Simulation summary

| Compound | Symmetry | Method | net magnetization [μB per atom] |
|---|---|---|---|
| Sc3Cu4Si4 | Immm | r2SCAN | 0.00 |
| K₃PdP₂I | Cmcm | r2SCAN+rVV10 | 0.00 |
| Ba₂AgWO₆ | I4/mmm | r2SCAN | 0.06 |
| Si2NCl5 | P-1 | r2SCAN+D4 | 0.00 |
| Cs4SrMnS4 | I222 | PBE | 0.00 |
| Mn₂CoCuSb₂ | I4̄2d | r2SCAN | 1.34 |
| Cs3Pt2Sc3S10 | Cm | r2SCAN+rVV10 | 0.00 |
| Tl₂AgPTe₄ | I4̄2m | r2SCAN+rVV10 | 0.00 |